Simulation summary

crystal	space group	method	remark	result
Li4TiO4	Cmcm	DFT (r2SCAN)	-	total magnetic moment per atom 0.00 μB per atom
orthorhombic ZrPI	#59	rev-vdW-DF2	-	mass per unit volume 4.75 g/cm3; energy relative to competing phases 143 meV atom⁻¹
claudetite II (As2O3)	P21/c	r²SCAN with independent particles and HSE06's gap, where absorption reaches 1 per μm	by direct transitions alone, 0.26 eV above the indirect gap	threshold energy hν for an absorption coefficient of 1 per micron 5.41 eV
orthorhombic AgTlSe	#62	r²SCAN+rVV10	-	highest hole effective mass in any crystal direction 0.84 m₀; separation ΔE between the top valence band and the next lower band at the hole band edge 0.28 eV; minimum CB to CB+1 separation ΔE_min around the CBM 0.00 eV; closest approach in energy of the top valence band to the next lower band around the VBM 0.00 eV; max(⟨m_e*⟩, ⟨m_h*⟩) 0.62 m₀; e–h directional contrast 1.6